## ScMoN2 [P63/mmc]
r2SCAN meta-GGA results
spin polarization P of the electric current (P < 0 for minority spin): 0.00 %
smallest principal value of the plasma frequency tensor: 3.90 eV
ħω_p (largest principal component): 4.38 eV
ρλ figure of merit: 8.9 10⁻¹⁶ Ω m²
resistivity–mean free path product along the most favorable axis: 8.2 10⁻¹⁶ Ω m²
resistivity times electron mean free path along the axis where the product is largest: 10.5 10⁻¹⁶ Ω m²

## Nb6AlSn [Pm-3], (321) slab
DFT (PBEsol) results
work function Φ: 3.96 eV

## ScGeSbTe4 [Pnma]
r2SCAN+rVV10 results
LTC in the direction of easiest heat flow at 300 K from the phonon Boltzmann equation at the r2SCAN level: 2.23 W/(m·K)

## pre-perovskite lead titanium oxide [I4/m]
r2SCAN meta-GGA results
aa component of the lattice thermal conductivity tensor at 300 K (BTE with r2SCAN force constants): 1.15 W/(m·K)
lattice thermal conductivity along the b axis at 300 K (BTE, r2SCAN): 1.15 W/(m·K)
lattice thermal conductivity κL in the c direction at 300 K from the phonon BTE with the r2SCAN functional: 3.04 W/(m·K)
mean free path above which phonons carry half of the heat at 300 K (Boltzmann transport, r²SCAN): 5.4 nm
κL (avg., isotopically pure, 300 K, r2SCAN-BTE): 1.78 W/(m·K)
r2SCAN BTE 4ph share of heat-carrying phonon scattering at T = 300 K: 20.3 %
experiment: PbTiO3 (P4mm): thermal conductivity 2 W/(m K) (single crystal)

## Sr3PtGe2Te3O18 [P312], temperature: 300
Boltzmann equation in PET-MAD, on a structure that the potential relaxed and DFT didn't results
Tr(κL)/3 at 300 K (BTE, ML interatomic potential): 5.82 W/(m·K)
maximum directional lattice thermal conductivity κ_lat at T = 300 K (BTE with MLIP force constants): 7.23 W/(m·K)
lowest directional lattice thermal conductivity at 300 K from the Boltzmann transport equation with a machine-learning interatomic potential: 2.99 W/(m·K)
anisotropy factor κ_lat(max)/κ_lat(min) at T = 300 K from the BTE with MLIP force constants: 2.42
κL,avg (300 K, isotopically pure, BTE, MLIP): 5.90 W/(m·K)
average phonon linewidth as a percentage of frequency at 300 K from a BTE calculation with a machine learning potential (MLP): 1.06 %

## CaYbSi [F-43m]
HSE06 hybrid DFT results
computed smallest valence-to-conduction band separation at the same k-point: 0.63 eV

## ErSiS [P3m1]
r2SCAN meta-GGA results
G: 50 GPa
elastic modulus: 130 GPa

## CdPtS3 [R-3]
r2SCAN meta-GGA results
D_calc: 6.73 g/cm³
ΔE vs. competing phases: 118 meV per atom
atomisation energy per atom: 3.60 eV per atom

## Cs2TiSnW2O8(AsO4)2 [P1], temperature: 300
Boltzmann equation in the hybrid HSE06 results
κl,avg (HSE06, T = 300 K): 0.68 W/(m·K)
smallest principal value of the HSE06 BTE lattice thermal conductivity tensor at 300 K: 0.29 W/(m·K)
max/min LTC anisotropy at 300 K (DFT-HSE06 + BTE): 3.16
average phonon linewidth-to-frequency ratio at 300 K from the Boltzmann transport equation with HSE06: 6.45 %
off-diagonal fraction κOD/κL at 300 K from phonon Boltzmann transport at the HSE06 level: 48.38 %

## Li3BaYCd2Sb4 [P3m1], temperature: 300
r2SCAN meta-GGA results
LTC in the direction of easiest heat flow at 300 K from the phonon Boltzmann equation at the r2SCAN level: 1.74 W/(m·K)
κL (avg., isotopically pure, 300 K, r2SCAN-BTE): 1.52 W/(m·K)
r2SCAN BTE 4ph share of heat-carrying phonon scattering at T = 300 K: 12.4 %
mean free path above which phonons carry half of the heat at 300 K (Boltzmann transport, r²SCAN): 34.5 nm
aa component of the lattice thermal conductivity tensor at 300 K (BTE with r2SCAN force constants): 1.74 W/(m·K)
lattice thermal conductivity along the b axis at 300 K (BTE, r2SCAN): 1.74 W/(m·K)

## CdZnSe2 [P-4m2]
G0W0@r2SCAN, before the exciton results
computed G₀W₀ quasiparticle gap (excitonic effects neglected): 2.04 eV

## BiInSe2 [C2]
r2SCAN meta-GGA results
cell volume per atom: 32.8 A^3/atom

## NiPtO2 [Pmna]
r2SCAN+U results
cell volume per atom: 11.9 A^3/atom

## SbAs [Pnma]
r2SCAN meta-GGA results
magnetic moment: 0.00 Bohr magnetons per atom

## Ba2InTaS6 [P21/c]
HSE06 hybrid DFT results
computed smallest valence-to-conduction band separation at the same k-point: 1.79 eV

## rynersonite (calcium metatantalate)
r2SCAN meta-GGA results
computed band gap: 4.09 eV
experiment: CaTa2O6 (phase not stated): band gap 4.0 eV

## Tl2LuSc5Te10 [Pm]
Boltzmann equation in r2SCAN results
off-diagonal share of the lattice thermal conductivity at 300 K from r2SCAN Boltzmann transport: 31.01 %
max-to-min anisotropy ratio of the phonon thermal conductivity at 300 K from r²SCAN BTE calculations: 3.06
worst-direction phonon thermal conductivity kph at 300 K (Boltzmann transport, r2SCAN): 0.23 W/(m·K)
average phonon broadening relative to mode frequency at 300 K from the BTE with the r2SCAN functional: 4.93 %
directionally averaged lattice contribution to the thermal conductivity at 300 K (DFT, r2SCAN): 0.41 W/(m·K)

## Sn3IrF3 [Im-3]
r2SCAN+rVV10 results
formation energy per atom: -1.77 eV per atom

## β-FeP4 [C2/c]
perturbation theory (r2SCAN) results
electronic relative permittivity εel provided to AMSET: 16.1

## CaMg2Pd [Cmcm]
r2SCAN meta-GGA results
magnetic moment: 0.00 Bohr magnetons per atom

## KInAs4 [Pnma]
r2SCAN meta-GGA results
cell volume per atom: 28.1 A^3/atom

## Hg2W3MoSe6S2 [P-3m1]
HSE06 hybrid DFT results
computed band gap: 0.67 eV

## Sc2Nb2AlC3 [P63/mmc]
DFT (PBEsol) results
D_calc: 5.13 g/cm³
ΔE vs. competing phases: 22 meV per atom
density of states at the Fermi energy: 0.31 per eV per atom

## SrPtTeO6 [P312]
HSE06 hybrid DFT results
computed band gap: 4.07 eV